Simulation summary

| Crystal | Space group | Case | Method | Remark | Result |
|---|---|---|---|---|---|
| isolated neutral Co–Cu atom pair | - | lowest electronic state found, positive when Cu carries the partial positive charge | scalar-relativistic r2SCAN | - | μ at 1.2 Å separation -2.09 D; μ at 1.3 Å separation -1.13 D; μ at 1.4 Å separation -1.20 D; μ at 1.5 Å separation -1.08 D; μ at 1.6 Å separation -0.97 D; μ at 1.8 Å separation -0.85 D |
| gaseous Cu(acac)(CNMe)⁻ | - | doublet, anion of: (acetylacetonato)(methyl isocyanide)copper | ωB97X-D3(BJ) | the ion is at best metastable | shortest Cu–O bond length (central atom to ligand) 2.075 Å; maximum centre-to-ligand Cu–O distance 2.082 Å; centre-to-ligand Cu–C distance 1.853 Å; narrowest C–Cu–O angle 135 °; largest angle subtended at Cu by C and O 136 °; oxygen–copper–oxygen angle 88 ° |
| CH₂CCHC adsorbed on the NiSi (010) facet terminated by nickel and silicon (b axis shortest, c axis longest) | - | - | rev-vdW-DF2 | - | Bader net charge Q_ads -2.16 e; work-function difference between the surface with and without the adsorbate, one adsorbate per 1.16 nm² -0.37 eV; highest adsorbate normal-mode frequency (harmonic approximation) 3106 cm^-1 |
| the gas-phase ligand exchange SiH2Cl2 + Al(C2H5)3 → SiHCl2CH2CH3 + AlH(C2H5)2 | - | - | ωB97X-D3(BJ) | - | entropy of the singlet transition state relative to the separated reactants at 298 K and 1 bar -202.3 J/(mol K); zero-point energy of the singlet transition state relative to the separated reactants 12.3 kJ/mol |
| OH-terminated amorphous HfO₂ (6.7 OH nm⁻²) | - | reaction O-[C3H9Si]* + Hf(NMe2)4 → O-Hf(NMe2)3* + [C3H9Si]NMe2 (Hf(NMe2)4 = tetrakis(dimethylamido)hafnium) at a full inhibitor layer of (dimethylamino)trimethylsilane (bound by SiMe3(NMe2) + H* → SiC3H9* + C2H7N; 2.5 per nm²), at a gas pressure of 10 Pa, in a 1.19 nm² simulation cell | transition-state theory on optB88-vdW//r2SCAN+rVV10 | not checked against measurements; an unconfirmed saddle; one patch of a glass that a learned potential made; other bonds change too; with estimated vibrations | log10 of the net rate per site in s⁻¹ at 150 °C, ignoring competing reactions -14.5; log10 of the net rate per site in s⁻¹ at 250 °C, ignoring competing reactions -12.8; log10 of the net rate per site in s⁻¹ at 350 °C, ignoring competing reactions -11.6 |
| the aqueous cleavage of the Si-C bond of Si(OH)3-CH3 (a cluster model of a low-k organosilicate) by acid hydrolysis with H3O⁺ | - | 3 further explicit waters, etchant at 1 mol/L, dissociative path | PBE0-D3(BJ)/SMD//B3LYP-D4 | this method missed its lab check; the change with temperature is unreliable; probably too high, as the hydronium must stay beside the bond | log10 of the per-bond transition state theory rate in s⁻¹ at 80 °C in 1 M etchant -13.6; log10 of the per-bond transition state theory rate in s⁻¹ at 160 °C in 1 M etchant -10.6 |
| non-crystalline In–Ga–Zn oxide with [In]:[Ga]:[Zn] = 3:1:1 | - | O atom (bonded to 3 In and 1 Zn; 3.01 Å from the defect) at an O vacancy holding two H (charge 0; as two H on metals; the missing O was bonded to 3 In and 1 Ga; nearest metals Ga at 1.8 Å, In at 2.3 Å, In at 2.7 Å, In at 2.7 Å and In at 3.4 Å) | r2SCAN meta-GGA | not checked against measurements; a learned potential made the glass; with the core hole its sign may differ | ΔEB(O 1s, initial state) with respect to the pristine-film O average 0.04 eV; initial-state O 1s core-level shift (CLS) from the same atom's binding energy in the pristine structure -0.21 eV |
| clean Si(001)-(2×1) surface with rebonded SB step edges | - | reaction AsH2C(CH3)3(g) → AsHC(CH3)3* + H* (dissociative adsorption) at two neighbouring rebonded atoms at a step's foot (bare Si and bare Si), A = 4.73 nm² per surface cell | r2SCAN+rVV10 | not checked against measurements; other bonds change too; the steps were kept buckled, though a level form with spins is lower in some methods | adsorption energy of the reactant before it reacts (negative values mean binding) -1.64 eV |
| amorphous SiO2 with 4.1 OH per nm² | - | band of the skeletal bend at N bonded to two C and Hf (mixed with the torsion of CH3 bonded to N; torsion of CH3 bonded to C; one mode per cell) at the reacting site before the step O-H* + O-Hf(NEtMe)3* → (O)2Hf(NEtMe)2* + HNEtMe (earlier: Hf(NEtMe)4 binds at O-H and loses NEtMe as HNEtMe), 1.5 nm² cell | r2SCAN+rVV10 | one small patch, and a learned potential made the glass; less sure, as it couples to atoms that were held | contribution of the assigned motion to the band 27 % |
| gas-phase protolysis MoH2Cp2 + CH3OH → MoH(CH3O)Cp2 + H2 | - | - | transition-state theory with Eckart tunneling on PBE0-D3(BJ)//ωB97X-D3(BJ) | the same calculation in ωB97M-V missed its lab check on rates | log10(k∞/cm³ molecule⁻¹ s⁻¹) at 100 °C -43.9; log10(k∞/cm³ molecule⁻¹ s⁻¹) at 200 °C -37.7; log10(k∞/cm³ molecule⁻¹ s⁻¹) at 300 °C -33.5; log10(k∞/cm³ molecule⁻¹ s⁻¹) at 400 °C -30.6 |
| polar Pca2₁ phase of HfO₂ with 3.12 cat.% Mg and compensating vacancies on 1.56% of O sites | - | (001) film, -1% biaxial strain, one Hf₃₁MgO₆₃ SQS | r2SCAN+rVV10 | - | average Bader charge of Mg 1.77 e; average Bader charge of Hf 2.73 e; average Bader charge of O -1.37 e |
| aqueous oxidation of the Si-P bond of SiH2(OH)-PH2 (a cluster model of phosphorus-doped silicon) by peracetic acid | - | stepwise oxidation mechanism, 3 additional explicit waters, etchant concentration 1 mol/L | ωB97M-V/C-PCM//B3LYP-D4 | this method missed its lab check | ΔGRC relative to isolated reactants (T = 25 °C) 27.6 kJ/mol; Gibbs energy of the first transition state relative to the separated reactants (P-O forms and O-O breaks, 25 °C) 92.1 kJ/mol; Gibbs energy of the first intermediate relative to the separated reactants (with the bond whole after the oxidant has split, 25 °C) -280.4 kJ/mol; G_rel(TS2) at 25 °C (Si–O bond making, isolated reactants = 0) -263.9 kJ/mol; Gibbs energy of the second intermediate relative to the separated reactants (adduct after the oxidant has split, 25 °C) -335.1 kJ/mol; Gibbs energy of the third intermediate relative to the separated reactants (with the bond whole after the oxidant has split, 25 °C) -296.4 kJ/mol |
| second transition state in the aqueous cleavage of the Si-N bond of Si(OH)3-NHSiH3 (a cluster model of silicon nitride) by water | - | 3 further explicit waters, in pure water, associative path; at this point: Si-N breaks | B3LYP-D4/C-PCM | - | Si–N distance to the leaving group 2.447 Å; imaginary frequency magnitude 161 cm^-1 |
| Ge-Ge bond oxidation by aqueous peracetic acid (Ge cluster model GeH₂F-GeH₃) | - | stepwise oxidation mechanism, 3 additional explicit waters, etchant concentration 1 mol/L | LC-ωPBE-D3(BJ)/SMD//B3LYP-D4 | this method missed its lab check; the change with temperature is unreliable; ωB97M-V's barriers for Ge and SiGe are far above those from measured etch rates | log10 of the per-bond transition state theory rate in s⁻¹ at 80 °C in 1 M etchant -10.5 |
| ordered Hf₀.₅Zr₀.₅O₂ | No. 7 | Si at the Hf position, polar orthorhombic phase, Hf and Zr in alternate (001) planes, charge -1, spin 1/2, about C1 symmetry, nucleus: Hf with 7 O at 2.11 to 2.26 Å, 3.28 Å from the atom with the most spin | HSE06 hybrid DFT | the isotropic part lacks core polarization | ¹⁷⁷Hf Fermi contact hyperfine interaction 10.7 MHz; b(¹⁷⁷Hf) in A∥ = a + 2b 0.83 MHz |
| Ga₂O₃ (amorphous) | - | O atom (neighbours Ga at 1.85 Å (which has 4 O), Ga at 1.89 Å (4 O), Ga at 2.05 Å (5 O); 3.57 Å from the defect) at an O vacancy (charge 0; the missing O was bonded to 2 Ga; nearest metals Ga at 1.3 Å, Ga at 1.6 Å, Ga at 3.0 Å, Ga at 3.5 Å and Ga at 3.7 Å) | HSE06 ΔSCF on r2SCAN geometries | not checked against measurements; a learned potential made the glass; includes a lasting rearrangement of the glass | EB(O 1s) − ⟨EB(O 1s, defect-free film)⟩ -0.25 eV |
| non-crystalline In–Ga–Zn oxide with [In]:[Ga]:[Zn] = 4:1:1 | - | O atom (bonded to 2 In, 1 Ga and 1 Zn; 3.24 Å from the defect) at an O vacancy (charge +2; the missing O was bonded to 3 In and 1 Ga; nearest metals Ga at 2.1 Å, In at 2.5 Å, In at 2.5 Å, In at 2.6 Å and Zn at 2.8 Å) | r2SCAN meta-GGA | such values missed their lab check; a learned potential made the glass; the sign means little, as η is near 1 | C_Q(¹⁷O) -2.44 MHz; η (EFG) 0.96 |
| amorphous In-Ga-Zn oxide (In:Ga:Zn = 1:4:1) | - | O atom (bonded to 1 In, 2 Ga and 1 Zn; 3.00 Å from the defect) at an O vacancy (charge 0; the missing O was bonded to 1 In and 2 Ga; nearest metals Ga at 1.6 Å, Ga at 1.7 Å, In at 2.0 Å, Ga at 3.0 Å and Ga at 3.3 Å) | r2SCAN meta-GGA | not checked against measurements; a learned potential made the glass; with the core hole its sign may differ | ΔEB(O 1s, initial state) with respect to the pristine-film O average 0.52 eV; initial-state O 1s core-level shift (CLS) from the same atom's binding energy in the pristine structure -0.01 eV |
| 2H-MoS2 | P63/mmc | interstitial Ru | HSE06 hybrid DFT | a lower state may be missing; less sure for a partly filled d or f shell; this method missed its lab check | (2+/0) defect level above the top of the valence band 0.52 eV; (2+/0) defect level below the bottom of the conduction band 0.93 eV; (0/-) defect level above the top of the valence band 0.87 eV; (0/-) defect level below the bottom of the conduction band 0.58 eV |
| vanadium trialuminide (VAl₃) | No. 139 | (101) face, outer planes as cut: Al/Al/V/Al at depths of 0.0/0.9/1.7/2.6 Å, axes: 3.8 × 3.8 × 8.3 Å | RPBE//rev-vdW-DF2 | not checked against measurements | surface energy per unit area (at mid-range chemical potentials) 1.7 J/m2 |
| aqueous conversion of [MoO2(C2H3O2)(C2H4O2)(OH)(H2O)] (distorted octahedral, singlet, ligand bound by 2 carboxyl O, protonated at carboxyl O) to [MoO2(C2H3O2)2] (octahedral, singlet, ligand bound by 4 carboxyl O) | - | balanced by liquid water; ligand, in any protonation state: acetate | r2SCAN-D4/SMD//B3LYP-D4 with no outer waters | not checked against measurements | ΔG°(25 °C) 5.5 kJ/mol |
| sapphire (alumina) | - | N at the O position paired with N at the O position, charge -1, spin 1/2, about C1 symmetry, nucleus: Al with 5 O at 1.86 to 2.01 Å and 1 N at 1.87 Å, 1.87 Å from the atom with the most spin | r2SCAN on HSE06 geometries | - | ²⁷Al CQ -7.59 MHz; atomic spin population (Voronoi partitioning) 0.000 electrons |
| cleavage of the Si–O bond by H₂O₂ (O–O bond retained) in water for the Si(OSiH₃)(OH)₂-OSiH₃ cluster model of SiO₂ | - | 3 extra explicit H2O, [etchant] = 1 M, associative pathway | r2SCAN-D4/SMD//B3LYP-D4 | this method missed its lab check | Gibbs free energy barrier at 25 °C (largest rise from the reactants or any preceding minimum) 77.5 kJ/mol; log10 of the per-bond transition state theory rate in s⁻¹ at 25 °C in 1 M etchant -0.8 |
| the reaction Si3H8* → SiH3SiH2* + SiH3* on Si-terminated hexagonal MoSi2(10-11) | - | - | harmonic transition-state theory on RPBE//rev-vdW-DF2 | a lower path, on which other bonds change too, may exist; further bonds break past the saddle | base-10 logarithm of the reactive sticking coefficient at 300 °C -18.7 |
| gaseous FeO(OH)2 | - | name: dihydroxooxoiron | ωB97M-V//ωB97X-D3(BJ) | - | E(anion, optimized) − E(anion, neutral geometry) -0.47 eV |
| gaseous ScCl2(hmds) | - | hmds: bis(trimethylsilyl)amido | PBE0-D3(BJ) | - | molecular dipole moment 4.19 D; E_HOMO -7.42 eV; calculated energy difference between the LUMO and the HOMO 6.08 eV; ZPE 604.7 kJ/mol; standard-state entropy at 298 K 617 J/(mol K); strongest IR band position (harmonic) 1112 cm^-1 |
| decomposition of surface-bound AlH₃Cl to surface-bound AlH₃ and chlorine adatom on Ru(0001) | - | - | harmonic transition-state theory on r2SCAN+rVV10//rev-vdW-DF2 | the same calculation in rev-vdW-DF2 missed its lab check on barriers; DFT didn't follow the whole path | log10 of the forward rate coefficient in s⁻¹ at 200 °C 3.5; log10 of the forward rate coefficient in s⁻¹ at 300 °C 5.1; log10 of the forward rate coefficient in s⁻¹ at 400 °C 6.2; log10(k_rev/s⁻¹) at 300 °C, per site at unit coverages 8.7 |
| the aqueous cleavage of the Si-O bond of SiF3-OSi(OH)3 (a cluster model of SiO2) by HF with H3PO4 | - | 3 further explicit waters, etchant at 1 mol/L, its parts already together, associative path | ωB97M-V/SMD//B3LYP-D4 | this method missed its lab check | third-intermediate (adduct) electronic energy relative to the reactants at infinite separation -73.1 kJ/mol; Eel(TS4, H transfer) − Eel(separated reactants) -56.8 kJ/mol; electronic energy of the fourth intermediate (an adduct) with respect to the isolated reactants -61.4 kJ/mol; ΔEel(TS5, Si–O cleavage) vs. separated reactants -57.6 kJ/mol; ΔEel(separated reactants → product complex) -66.0 kJ/mol |
| cuprous oxide (Cu₂O) | No. 224 | Ba at the Cu position | DD-RSH-CAM + a hydrogenic model with r2SCAN's band mass | spin-orbit coupling matters here, and is left out; this method missed its lab check | (+/0) defect level above the top of the valence band 2.19 eV; (+/0) defect level below the bottom of the conduction band 0.15 eV |
| W_i within the layer of freestanding monolayer WSe₂ (2H phase) under a biaxial tensile strain of 2% | - | - | dielectric-dependent range-separated hybrid r2SCAN | - | q at EF = E_VBM + Eg/2 0.00 e; largest stable q (signed) 1 e; lowest accessible stable charge state q -1 e |
| an N dangling bond (backed by two Si and one Ga) near the interface of Si3N4 on the polar faces of GaN | - | 1.3 Å into the amorphous Si3N4 from interface 1, the Ga face, (0001), of GaN against Si3N4, total charge 0, reaction: N-H + H′2 → N-H′ + HH′ | r2SCAN meta-GGA | one path at one site in one model; an end point may not be fully relaxed; not checked against measurements | E(initial) w.r.t. isolated passivated site (q = 0) + gas-phase H₂ 1.20 eV |
| InGaZnO₄ quenched into the amorphous state at 3 K ps⁻¹ | - | O atom (bonded to 3 In and 1 Ga; 3.76 Å from the defect) at an O vacancy (charge 0; the missing O was bonded to 2 In and 1 Ga; nearest metals Ga at 1.5 Å, In at 1.8 Å, In at 2.4 Å, Zn at 3.2 Å and Zn at 3.2 Å) | HSE06 on r2SCAN geometries | such values missed their lab check; a learned potential made the glass | C_Q(¹⁷O) -2.55 MHz |